{"formula": "C12H10Na2O6P2", "sg": "C2/c", "xc": "r²SCAN+rVV10", "density-of-states mass of conduction electrons [m_e]": 10, "conduction band effective density of states Nc at 300 K [cm⁻³]": 8e+20, "spacing of the two lowest CBs [eV]": 0.00, "effective hole mass [m_e]": 17, "mdh* [m_e]": 9.5, "Nv at 300 K [cm⁻³]": 7.3e+20}